DFT results

InGaZnO4 with an amorphous structure, O atom (bonded to 1 In, 1 Ga and 2 Zn; 3.05 Å from the defect) at an O vacancy holding two H (charge +2; as one H on metal and a hydroxyl; the missing O was bonded to 3 In; nearest metals In at 2.0 Å, In at 2.1 Å, In at 2.3 Å, Zn at 3.1 Å and In at 3.2 Å) / r2SCAN meta-GGA (remark: such values missed their lab check; a learned potential made the glass) / C_Q(¹⁷O): -1.50 MHz / EFG asymmetry parameter η: 0.86